Crystal  Space group  Functional  Result
RhPbRbCl6  P312  r²SCAN+rVV10  ΔE_hull 88 meV per atom; energy of cohesion 3.31 eV atom⁻¹; density ρ 3.62 g cm⁻³; formation energy with SOC -1.323 eV atom⁻¹
ScCuLa2Te5  Cmc21  r²SCAN+rVV10  mean atoms-in-molecules (AIM) basin volume for La 23.0 Å³; mean atoms-in-molecules (AIM) basin volume for Cu 15.6 Å³; mean atoms-in-molecules (AIM) basin volume for Sc 11.8 Å³; mean atoms-in-molecules (AIM) basin volume for Te 37.5 Å³